First-principles data

| crystal | symmetry | theory | remark | result |
|---|---|---|---|---|
| TiSiO4 | Cmmm, orthorhombic | RPA@r2SCAN | - | formation energy -2.99 eV/atom |
| Zn5Se2Te3 | I-4m2, tetragonal | DFT-HSE06 | without LO-TO splitting | highest zone-center phonon frequency 216 cm-1 |